First-principles data

Formula & Symmetry & Case & Method & Remark & Result \\
\hline
Mo$_7$Nb & P4/mmm, no. 123 & P = 20 GPa & DFT (LDA) & - & density of states within about 0.2 eV of the Fermi level 0.527 states/eV per atom \\
Nb$_2$WS$_4$Se$_2$ & P3m1, no. 156 & +4.5% biaxial strain parallel to (0001), zero out-of-plane strain & GFN1-xTB (tight binding) & doubtful: it relaxed to a cell whose proportions differ from the given one's by over 8% & density of states within about 0.2 eV of the Fermi level 1.103 states/eV per atom; energy relative to the unstrained cell 34.13 meV/atom; mean in-plane stress, positive in tension 6.245 GPa \\
Ru2CoNiAl4 & P4/mmm & - & RPA@r2SCAN & - & energy of formation -0.62 eV per atom \\
La$_4$Mg$_3$Ge & P4/mmm, no. 123 & under biaxial strain of +1.5% in the (110) plane & DFT-HSE06 & - & calculated band gap 0.00 eV \\